compound, space group, system, method, remark, result
2H-WSe₂, "P6₃/mmc, #194", F substituting for Se, HSE06 hybrid DFT, "unreliable, as a larger cell changes the relaxation energy greatly; this method missed its lab check on levels", mean phonon energy (electron capture at charge +1) 20 meV
zinc blende Ge₀.₅Si₀.₅, -, Nb substituting for Si, HSE06 hybrid DFT, "unreliable, as a larger cell changes the relaxation energy greatly", mean phonon energy (electron capture at charge 0) 18 meV
AlSb, F-43m, W on Al's site, HSE06 hybrid DFT, "unreliable, as a larger cell changes the relaxation energy greatly", mean phonon energy (electron capture at charge +1) 24 meV
Ge-I, -, substitutional Co dopant, r2SCAN with HSE06 band edges, "an unsure finite-size correction; unreliable, as a larger cell changes the relaxation energy greatly; this method missed its lab check on levels", mean phonon energy (electron capture at charge 0) 23 meV